Simulation summary

pristine cobalt (0001) substrate, surface Co atom (bonded to 9 Co, and to C of the adsorbate; 0.2 Å above the adsorbate-free surface's top heavy atom) beside intact adsorbed MgCp2, adsorbed at a surface density of 1.19 × 10¹⁴ per cm² | r2SCAN ΔSCF on r2SCAN+rVV10 geometries (remark: its lab check passed, but had no case like this; partly dissociated, with a bond stretched by over 18%; its calibration, in a metal, may not carry over; at best metastable, as a reacted form is lower; about the mean of a spin-split line) | core-level Co 2p3/2 binding energy (from the Fermi level, calibrated to one measured line) 778.31 eV